We ran PBEsol on Hf2S in No. 194 (+2.4% (10-10) biaxial strain, out-of-plane dimension fixed) and found that its lowest Γ-point phonon frequency excluding acoustic modes (imaginary reported as negative) is 70.61 cm^-1.
When As2Se3 in No. 12 (-1.5% uniaxial deformation along [010]) is calculated with MACE-MPA-0+D3(BJ) (machine-learned potential), the lowest Γ-point phonon frequency excluding acoustic modes (imaginary reported as negative) is 45.71 cm^-1.
When PbMg4SeTe4 in I4/mmm is calculated with PBEsol, the lowest Γ-point phonon frequency excluding acoustic modes (imaginary reported as negative) is 31.35 cm^-1.
When LiCuSc2S4 in I-42m is calculated with r2SCAN, the lowest Γ-point phonon frequency excluding acoustic modes (imaginary reported as negative) is 82.18 cm^-1.
We ran PBEsol on Y2HfNiCu2Al3 in Amm2 and found that its lowest Γ-point phonon frequency excluding acoustic modes (imaginary reported as negative) is 102.5 cm^-1, its electron-phonon coupling strength λ is 0.509 and its electron mean free path (EMFP) at 300 K is 3.293 nm.
We ran PET-OMAD-S (machine-learned potential) on Y2NBi in No. 129 ((110) plane strained biaxially by +1%) and found that its lowest Γ-point phonon frequency excluding acoustic modes (imaginary reported as negative) is 48.82 cm^-1.
When Ta4CoCuAl4 in No. 38 is calculated with PBEsol, the lowest Γ-point phonon frequency excluding acoustic modes (imaginary reported as negative) is 85.82 cm^-1.
When MgNi3Ag2 in No. 164 is calculated with EAM (force field), the lowest Γ-point phonon frequency excluding acoustic modes (imaginary reported as negative) is 49.46 cm^-1.
We ran CHGNet 0.3.0 (machine-learned potential) on L12 Ni3Ge in Pm-3m (-1.5% biaxial strain in the (111) plane) and found that its lowest Γ-point phonon frequency excluding acoustic modes (imaginary reported as negative) is 14.42 cm^-1.
We ran r2SCAN on H4SnNI3 in No. 146 (same cell size and shape as H4SnNBr3) and found that its lowest Γ-point phonon frequency excluding acoustic modes (imaginary reported as negative) is 33.52 cm^-1.
When ZrIr2In in No. 225 is calculated with PBEsol, the lowest Γ-point phonon frequency excluding acoustic modes (imaginary reported as negative) is 92.18 cm^-1.
We ran PBEsol on ZrNbMoP3 in No. 146 (same cell size and shape as TaNbMoP3) and found that its lowest Γ-point phonon frequency excluding acoustic modes (imaginary reported as negative) is 190.8 cm^-1.